crystal  symmetry  functional  remark  enthalpy of formation [eV per atom]
In2PSb  P-4m2  r2SCAN+rVV10  doubtful: it includes the strain energy of another functional's geometry  -0.2